| Compound | System | Method | Remark | EB(Ga 2p) − ⟨EB(Ga 2p, defect-free film)⟩ [eV] |
|---|---|---|---|---|
| amorphous Ga-Zn oxide (Ga:Zn = 5:1) | Ga atom (neighbours O at 1.83, 1.84, 1.84 and 1.87 Å; nearest metal Ga at 2.86 Å; 2.46 Å from the defect) at an O vacancy (charge +2; the missing O was bonded to 3 Ga; nearest metals Ga at 2.2 Å, Ga at 2.4 Å, Ga at 2.5 Å, Ga at 2.5 Å and Ga at 2.8 Å) | LAK ΔSCF on r2SCAN geometries | not checked against measurements; a learned potential made the glass; includes a lasting rearrangement of the glass; without the cell's charged background, about 0.2 eV higher per unit of positive charge | 0.55 |
| amorphous In-Ga oxide (In:Ga = 1:5) | Ga atom (neighbours O at 1.82, 1.83, 1.85 and 1.87 Å; nearest metal Ga at 3.03 Å), defect-free, quenched sample 4 | r2SCAN ΔSCF | not checked against measurements; a learned potential made the glass | -0.01 |